## RhCl(PF3)2* → Rh(PF3)2* + Cl* on Rh(111) precovered with 5.1 H/nm², A = 1.57 nm²
harmonic transition-state theory on optB88-vdW//rev-vdW-DF2 results
remark: the same calculation in rev-vdW-DF2 missed its lab check on clean surfaces' barriers; may be too fast, as any rise to the separated fragments isn't counted
log10(reaction probability per collision from the gas) at 300 °C, site blocking by the layer ignored: 0.0

## MoO2Br2* → MoO2Br* + Br* on Mo(110) precovered with 5.3 H/nm², A = 1.12 nm²
harmonic transition-state theory on rev-vdW-DF2 results
remark: this method missed its lab check on clean surfaces' barriers; may be too fast, as any rise to the separated fragments isn't counted
log10(reaction probability per collision from the gas) at 300 °C, site blocking by the layer ignored: 0.0

## reaction Ru(C6H6)(chd)* → Ru(C6H6)* + chd* on Ru(0001) precovered with 5.0 O per nm², 1.59 nm² cell, chd: 1,3-cyclohexadiene
harmonic transition-state theory on rev-vdW-DF2 results
remark: this method missed its lab check on clean surfaces' barriers; the path may rise further; any barrier to entering the layer is left out; only an estimate, as no saddle converged; may be too fast, as any rise to the separated fragments isn't counted
log10(reaction probability per collision from the gas) at 300 °C, site blocking by the layer ignored: -1.0

## the reaction Ir(EtCp)(cod)* → Ir(cyclo[CCH2CH2CHCHCH2CH2CH])(EtCp)* + H* on Ir(111) precovered with 7.4 O per nm², 1.61 nm² cell, cod: 1,5-cyclooctadiene
harmonic transition-state theory on r2SCAN+rVV10//rev-vdW-DF2 results
remark: the same calculation in rev-vdW-DF2 missed its lab check on clean surfaces' barriers; any barrier to entering the layer is left out; may be too fast, as any rise to the separated fragments isn't counted
log10(reaction probability per collision from the gas) at 300 °C, site blocking by the layer ignored: -0.1